Computed values

Crystal  Symmetry  Case  Method  WF [eV]
rhombohedral Al4AgYGe2  R-3m, no. 166  (10-10) facet, 3.6 Å thick  LDA  4.2